Computed values

r2SCAN gives the (10-10) surface of Mg5Y (R32) (6.4 Å film) a DOS within ~0.2 eV of EF of 0.772 states/eV per atom. HISS predicts that hexagonal Zr6PdTe2 (P-62m) has a DOS within ~0.2 eV of EF of 0.376 states/eV per atom. r2SCAN predicts that a (100)-oriented surface of tetragonal Y4BiTe3 (I4/mmm) (film thickness 9.2 Å) (remark: doubtful) has a DOS within ~0.2 eV of EF of 0.470 states/eV per atom. PBEsol gives hexagonal Ti4SiC2Sb (P-6m2) a DOS within ~0.2 eV of EF of 0.490 states/eV per atom, an isotropic shear modulus μ (Hill approximation) of 103.0 GPa, an E_VRH of 255.0 GPa, a C11 of 276.4 GPa, a C12 of 94.00 GPa and a C13 of 105.7 GPa. PBEsol predicts that a (11-20)-oriented surface of hexagonal LuAuSi (P-6m2) (film thickness 6.4 Å) (remark: doubtful) has a DOS within ~0.2 eV of EF of 0.407 states/eV per atom. HSE06 gives a (100)-oriented surface of orthorhombic Mn2Pt5Zn (Pbam) (film thickness 5.4 Å) (remark: doubtful) a DOS within ~0.2 eV of EF of 0.325 states/eV per atom. PBEsol gives a (110)-oriented surface of tetragonal TaCuZn2 (P4mm) (film thickness 5.9 Å) a DOS within ~0.2 eV of EF of 0.452 states/eV per atom. HSE06 gives the (100) surface of ZrPd2Cu (I4/mmm) (5.9 Å film) a DOS within ~0.2 eV of EF of 0.837 states/eV per atom. PBEsol gives a (100)-oriented surface of tetragonal MgLaRhGe2 (I-4m2) (film thickness 12.5 Å) a DOS within ~0.2 eV of EF of 0.603 states/eV per atom. rVV10 gives a 2D sheet of orthorhombic NbSe5 (Cmcm) (2L) a DOS within ~0.2 eV of EF of 0.381 states/eV per atom. PBEsol gives a (001)-oriented surface of tetragonal MnAlSi (P4/nmm) (film thickness 22.8 Å) a DOS within ~0.2 eV of EF of 0.612 states/eV per atom, a degree of spin polarisation around EF of -42.21 % and a maximum spin magnetic moment on a single atom of 1.625 μB. PBEsol predicts that a (0001) film of NbRu3 (about 9 Å thick, with Pt for the outermost Ru) (remark: doubtful) has a DOS within ~0.2 eV of EF of 0.729 states/eV per atom. HSE12s gives a slab cut parallel to the (10-10) plane of Sc3Pt2 (roughly 12 Å in thickness, outermost Pt sites occupied by Ag) a DOS within ~0.2 eV of EF of 0.490 states/eV per atom. LDA predicts that a (100)-oriented surface of tetragonal ZrAl2Si (I4/mmm) (film thickness 9.6 Å) has a DOS within ~0.2 eV of EF of 0.408 states/eV per atom. HSE06 predicts that the (110) surface of Y2ZnAl (P4/mmm) (10.0 Å film) has a DOS within ~0.2 eV of EF of 0.680 states/eV per atom. LDA gives the (010) surface of Cu3SbTe4 (Pmn21) (14.6 Å film) a DOS within ~0.2 eV of EF of 0.566 states/eV per atom. AM05 predicts that a slab cut parallel to the (101) plane of Hf3Zn2In (~12 Å thick ({301} of the parent tetragonal lattice), outermost Zn replaced by Ag) has a DOS within ~0.2 eV of EF of 0.930 states/eV per atom. HISS gives the (001) surface of MoAl2 (Cmcm) (5.5 Å film) a DOS within ~0.2 eV of EF of 0.587 states/eV per atom. PBEsol gives the (111) surface of Mg6Bi2N (Fm-3m) (20.8 Å film) a DOS within ~0.2 eV of EF of 0.217 states/eV per atom. r²SCAN+D3(BJ)-ATM+SOC predicts that the (010) surface of Pd5Ag (Cmmm) (11.7 Å film) has a DOS within ~0.2 eV of EF of 1.358 states/eV per atom. r2SCAN gives the (10-10) surface of Hf2Ni4ZnIn (P-3m1) (10.8 Å film) a DOS within ~0.2 eV of EF of 0.530 states/eV per atom. r2SCAN gives a (110)-oriented surface of monoclinic Fe4ZnGa (C2/m) (film thickness 14.0 Å) a DOS within ~0.2 eV of EF of 0.406 states/eV per atom. PBEsol predicts that a (101)-oriented surface of tetragonal Fe2PtPdNi2 (P4/mmm) (film thickness 7.7 Å) has a DOS within ~0.2 eV of EF of 1.013 states/eV per atom, a degree of spin polarisation around EF of -58.75 % and a maximum spin magnetic moment on a single atom of 3.009 μB. PBEsol gives the (101) surface of V3Mo2Rh (P4/mmm) (8.6 Å film) a DOS within ~0.2 eV of EF of 1.028 states/eV per atom. HSE12s gives a (10-10)-oriented surface of trigonal CoPt2Ni3 (P-3m1) (film thickness 9.1 Å) a DOS within ~0.2 eV of EF of 0.280 states/eV per atom and a degree of spin polarisation around EF of -0.72 %. r2SCAN gives a (010)-oriented surface of monoclinic MgPd3P (P21/m) (film thickness 3.9 Å) a DOS within ~0.2 eV of EF of 0.396 states/eV per atom. LDA gives a 2D sheet of monoclinic GeSeTe (C2/m) (1-layer-thick film) a DOS within ~0.2 eV of EF of 0.370 states/eV per atom. HISS gives a slab cut parallel to the (110) plane of SrCaAuAg (roughly 8 Å in thickness, outermost Ag sites occupied by Zn) a DOS within ~0.2 eV of EF of 0.699 states/eV per atom. rMS-RPBEl gives the (110) surface of SrZrPt2 (P4/mmm) (9.6 Å film) a DOS within ~0.2 eV of EF of 0.613 states/eV per atom. PBEsol gives a (100)-oriented surface of tetragonal Nb3Si2 (P4/mbm) (film thickness 16.8 Å) a DOS within ~0.2 eV of EF of 0.660 states/eV per atom. HSE06 gives a (101)-oriented surface of tetragonal Nb2Rh (I4/mcm) (film thickness 6.0 Å) a DOS within ~0.2 eV of EF of 0.708 states/eV per atom. HISS gives a (010)-oriented surface of orthorhombic Ba3Al2GeSi (Imm2) (film thickness 12.5 Å) a DOS within ~0.2 eV of EF of 0.468 states/eV per atom.